Task: estimate the DFT (PBEsol) result for Mg6As2PBr3 in R32, rhombohedral.
Answer: bulk modulus B 44 GPa

Q: What does DFT (PBEsol) give for a (100) film of TaAl3 (about 8 Å thick, with Ga for the outermost Al)?
A: The electron work function is 4.32 eV.

Q: What does PBEsol+D3(BJ)-ATM give for the (11-20) surface of GaAl4PAs4 in R3m (8.0 Å film)?
A: The computed minimum direct energy gap is 1.381 eV.

Q: What does DFT (PBE) give for LaLu5Al2O12 in Cm, monoclinic (remark: doubtful)?
A: The hole conductivity effective mass (directional harmonic mean) is 2.056 m_0.

Q: What does DFT (PBE) give for the point defect Bi_Si in WSiC2 in P6_3mc, hexagonal (with 25% bismuth)?
A: The D(E) averaged from about 0.4 eV below to about 0.4 eV above E_F is 0.332 states/eV per atom.

Measurements on Cu (Fm-3m) find a mean surface energy of 1.67 J/m².
Q: What does WC give for a fcc copper(110) slab (8.7 Å thick film) (remark: doubtful: it includes the strain energy of another functional's geometry)?
A: The surface energy per unit area is 1.88 J m-2.

Q: What does DFT (PBE) give for the point defect Zn_La⁰ in ZnLa2TiO6 in R-3, rhombohedral (30-atom supercell)?
A: The mean outward relaxation of the nearest neighbours around the defect is -0.317 Å and the max. displacement of host atoms is 0.322 Å.

Q: What does RPBE give for the point defect Zr_Hf⁰ (site 2 of 2) in Hf3ZrO8 in P2/m, monoclinic (24-atom cell, μ_i = μ_i(pure element)) (remark: doubtful: it includes the strain energy of another functional's geometry)?
A: The defect formation enthalpy ΔH_f is 0.41 eV.

Q: What does DFT (PBEsol) give for a GaSbP6(11-20) slab in R3m, rhombohedral (18.2 Å thick film)?
A: The D(E) averaged from about 0.2 eV below to about 0.2 eV above E_F is 0.210 states/eV per atom.

Q: What does WC give for MgZnO2 in P4/mmm, tetragonal?
A: The volume per atom is 9.6 Å³/atom.

Task: estimate the MACE-MPA-0 (machine-learned potential) result for La2C2IBr in Cm, monoclinic (remark: doubtful: it includes the strain energy of another functional's geometry).
Answer: ΔE_f -1.14 eV atom⁻¹

Task: estimate the DFT (PBEsol) result for the point defect H_i⁰ in BaPbTi2O6 in Pmm2, orthorhombic (30-atom cell, μ_i = μ_i(pure element)).
Answer: defect formation enthalpy ΔH_f 0.73 eV

Q: What does DFT (PBE) give for a rock-salt lithium chloride(001) slab in Fm-3m, cubic (10.2 Å thick film)?
A: The conduction band minimum below the vacuum level is 1.15 eV.

Task: estimate the PBE+D3(BJ) result for the point defect Sb_Se in trigonal selenium (with 3.7% antimony).
Answer: a-axis length 4.123 Å, unit cell dimension c 5.166 Å, avg. dopant–NN distance (2 neighbors) 2.671 Å and atomic volume change ΔΩ/Ω_0 3.295 %

Q: What does DFT (PBEsol) give for a FePtPd2Ni2(100) slab in C2, monoclinic (4.3 Å thick film)?
A: The D(E) averaged from about 0.2 eV below to about 0.2 eV above E_F is 1.164 states/eV per atom, the degree of spin polarisation around E_F is -57.83 % and the maximum local spin moment is 3.123 μ_B.

Task: estimate the PET-OMAD-S (machine-learned potential) result for SnGeCSi9 in Cm, monoclinic (remark: doubtful: the cell and its end members may not have kept one structure).
Answer: excess enthalpy over a mechanical mixture of Cm SnGe2Si9 and Cm SnC2Si9 -1.304 meV/atom

Q: What does PET-MAD-S 1.6 (machine-learned potential) give for In3GaSbP3 in R3m, rhombohedral?
A: The bulk modulus B is 61 GPa.

Task: estimate the PBE+SOC result for a nanosheet of WVS4 in Pmmn, orthorhombic (2 ML).
Answer: electron work function 5.88 eV

Task: estimate the r2SCAN meta-GGA result for an In2PAs(110) slab in I-42d, tetragonal (12.9 Å thick film).
Answer: conduction band minimum below the vacuum level 4.10 eV

Q: What does r2SCAN+SOC give for a Ni3In2Bi2(001) slab in C2/m, monoclinic (5.2 Å thick film) (remark: doubtful)?
A: The D(E) averaged from about 0.2 eV below to about 0.2 eV above E_F is 0.723 states/eV per atom.

Q: What does r2SCAN+D3(BJ) give for a sheet of In4Se3S in Pm (1 layer) (remark: doubtful)?
A: The conduction band minimum below the vacuum level is 4.20 eV.

Task: estimate the DFT (PBEsol) result for an A-type scandium oxide(0001) slab (5.5 Å thick film).
Answer: average distance from each atom to its closest neighbor 2.109 Å, separation of the film's two opposite outermost atomic planes 4.051 Å and minimum interatomic distance 2.042 Å

Task: estimate the DFT-LDA result for TmZn in Pm-3m, cubic.
Answer: D(E) averaged from about 0.2 eV below to about 0.2 eV above E_F 4.837 states/eV per atom, mean carrier speed at the Fermi energy 0.698 10⁵ m/s, degree of spin polarisation around E_F -88.99 % and maximum local spin moment 1.224 μ_B

Task: estimate the PET-MAD-S 1.6 (machine-learned potential) result for a nanosheet of BiScInSbTe6.
Answer: ΔE_mix vs. isostructural 2D BiIn2SbTe6 and 2D BiSc2SbTe6 1.849 meV/atom